Calculated properties

Task: estimate the PET-MAD-S 1.6 (machine-learned potential) result for Cu2SnTe3 in Imm2, #44 (biaxially strained by +1.6% in the (001) plane, cell otherwise fixed).
Answer: frequency of the lowest Γ-point optical mode (negative values denote imaginary frequencies) 50.27 1/cm